{"compound": "aqueous cleavage of the Si-Si bond of SiH-Si across the dimer of a nine-atom cage cut from Si(100) and capped with H (a cluster model of silicon) by HF", "system": "3 further explicit waters, etchant at 1 mol/L, direct path with no adduct", "method": "PBE0-D3(BJ)/SMD//B3LYP-D4", "remark": "this method missed its lab check; no saddle was found, so a constrained structure stands in for it", "Gibbs energy of the first transition state relative to the separated reactants (Si-F forms, Si-Si breaks and 2 H transfers, 25 °C) [kJ/mol]": 102.2}
{"compound": "aqueous-phase scission of the germanium–silicon bond in GeF3-SiH3 (a molecular model for SiGe) by the HF2⁻ ion", "system": "3 further explicit waters, etchant at 1 mol/L, associative path", "method": "ωB97M-V/SMD//B3LYP-D4", "remark": "this method missed its lab check; no saddle was found, so a constrained structure stands in for it", "Gibbs energy of the first transition state relative to the separated reactants (Ge-F forms, 25 °C) [kJ/mol]": 27.3}